Computed values

Al6Re (Cmcm, No. 63)
functional: RPBE + Boltzmann transport
remark: the same calculation in r2SCAN missed its lab check
phonon-limited resistivity at 295 K (along a): 94.3 μΩ cm
phonon-limited resistivity at 295 K (along b): 42.9 μΩ cm
phonon-limited resistivity at 295 K (along c): 45.4 μΩ cm
phonon-limited resistivity at 295 K (averaged over directions): 53.6 μΩ cm

Re3N (P-6m2, No. 187)
functional: r2SCAN + Boltzmann transport
remark: this method missed its lab check
phonon-limited resistivity at 295 K (along a): 16.7 μΩ cm
phonon-limited resistivity at 295 K (along c): 10.8 μΩ cm
phonon-limited resistivity at 295 K (averaged over directions): 14.1 μΩ cm

LiPdAl2 (Fm-3m, No. 225)
functional: PBEsol + Boltzmann transport with electron-phonon scattering
remark: the same calculation in r2SCAN missed its lab check
phonon-limited resistivity at 295 K: 5.74 μΩ cm
electron mean free path at 295 K, as ρλ over the phonon-limited resistivity: 18.6 nm

SrCu2Ga (R-3m, No. 166)
functional: r2SCAN + Boltzmann transport with electron-phonon scattering
remark: this method missed its lab check
phonon-limited resistivity at 295 K (along a): 9.91 μΩ cm
phonon-limited resistivity at 295 K (along c): 96.7 μΩ cm
phonon-limited resistivity at 295 K (from the conductivity's mean over directions): 14.1 μΩ cm
electron mean free path at 295 K, as ρλ over the phonon-limited resistivity: 7.68 nm

Ni3C (R-3c)
functional: r2SCAN + Boltzmann transport with electron-phonon scattering
remark: this method missed its lab check
phonon-limited resistivity at 295 K (along a): 33.6 μΩ cm
phonon-limited resistivity at 295 K (along c): 21.7 μΩ cm
phonon-limited resistivity at 295 K (from the conductivity's mean over directions): 28.4 μΩ cm
electron mean free path at 295 K, as ρλ over the phonon-limited resistivity: 3.70 nm

TiPt8 (I4/mmm, No. 139)
functional: r2SCAN + Boltzmann transport
remark: this method missed its lab check
phonon-limited resistivity at 295 K (along a): 12.8 μΩ cm
phonon-limited resistivity at 295 K (along c): 11.3 μΩ cm
phonon-limited resistivity at 295 K (averaged over directions): 12.2 μΩ cm

PtAg3 (Pm-3m, No. 221)
functional: PBEsol + Boltzmann transport with electron-phonon scattering
remark: the same calculation in r2SCAN missed its lab check
phonon-limited resistivity at 295 K: 2.71 μΩ cm
electron mean free path at 295 K, as ρλ over the phonon-limited resistivity: 35.9 nm

Hf2Au (I4/mmm, No. 139)
functional: RPBE + Boltzmann transport with electron-phonon scattering
remark: the same calculation in r2SCAN missed its lab check
phonon-limited resistivity at 295 K (along a): 21.9 μΩ cm
phonon-limited resistivity at 295 K (along c): 25.6 μΩ cm
phonon-limited resistivity at 295 K (from the conductivity's mean over directions): 23.0 μΩ cm
electron mean free path at 295 K, as ρλ over the phonon-limited resistivity: 9.93 nm